Calculated properties

LaBiSe (P4/nmm), (101)-oriented surface / r2SCAN+rVV10 / surface formation energy: 0.7 J m⁻²
Lu2SeS2 (C2/c) / r2SCAN+rVV10 / total magnetic moment per atom: 0.0 μ_B/atom
Ra2ZnTeO6 (Fm-3m) / DD-r2SCANH with spin-orbit coupling / theoretical band-gap energy: 3.1 eV
ZnI2 (P3m1) / r2SCAN+rVV10 / heat of formation: -0.5 eV/atom; vs experiment: ZnI2 (ZnCl2 type): formation enthalpy -208 kJ/mol
Hf2NbOs4Ga (P4/mmm) / DFT-r2SCAN / atomic volume: 16 Å^3/atom
Chevrel-phase MgMo3Se4 (P-1) / DFT-r2SCAN / heat of formation: -0.8 eV/atom
MgZn7O8 (Cm), Li_Zn defect / r2SCAN, against HSE06's band edges / depth of the deepest CTL from the closest band edge: 0.52 eV / acceptor ionization energy: 0.52 eV
monoclinic lanthanum tantalate / DFT-HSE06 / theoretical direct band gap: 5.15 eV
Ni4In2RhRuO12 (P1) / DFT-r2SCAN / D_calc: 7.09 g/cc / ΔE vs. competing phases: 90 meV atom⁻¹ / E_coh: 4.68 eV/atom / Fermi-level density of states: 0.22 per eV per atom
Sc4As3Se (Cmmm) / DFT-r2SCAN / modulus of elasticity in shear: 63 GPa / elastic modulus: 154 GPa
Zr2GeO6 (C2/c) / DFT-r2SCAN / modulus of elasticity in shear: 63 GPa / elastic modulus: 172 GPa
Pt2NiAl (P4/mmm) / DFT-r2SCAN / modulus of elasticity in shear: 108 GPa / elastic modulus: 279 GPa